formula, symmetry, system, theory, formation energy E_f [eV]
La₈Ge₅Bi, I4̄, "point defect V_{La}⁰ (10-fold site), 28-atom cell, from the pure elements", DFT-r2SCAN, 2.58
TiFeNiAl, F4̄3m, "point defect V_{Fe}⁰, 32-atom cell, from the pure elements", DFT-PBEsol, 0.66